| Formula | Space group | Functional | Result |
|---|---|---|---|
| Pr2NiO4 | Cmce | r2SCAN+U | zz component of the Ni electric-field-gradient tensor in its principal axis system 10.3 ×10²¹ V/m²; ηQ(Ni) 0.02; magnitude of CQ(Ni) 40.3 MHz; Ni NQR frequency ν_NQR (highest line) 20.1 MHz |
| V3O5F | P21, No. 4 | r2SCAN+U | zz component of the F electric-field-gradient tensor in its principal axis system -7.97 ×10²¹ V/m²; ηQ(F) 0.38 |
| La2CoRu2 | Immm, No. 71 | r2SCAN | volume-normalized absorption cross section of a small nanosphere in water (400–700 nm) 11 μm²/μm³; volume-normalized absorption cross section of a small nanosphere in water (700–1350 nm) 4.2 μm²/μm³ |
| YHf2Fe9 | R-3m, No. 166 | r2SCAN | elastic constant C11 262 GPa; elastic constant C12 79.5 GPa; elastic constant C13 91.3 GPa; elastic constant C33 278 GPa; elastic constant C44 76.8 GPa; elastic constant C14 9.4 GPa |